Calculated properties

compound & method & remark & migration barrier of the Sn_Ru–V_Ru complex [eV] \\
\hline
Sn diffusion in bulk hcp Ru & r2SCAN meta-GGA & this method missed its lab check & 2.53 \\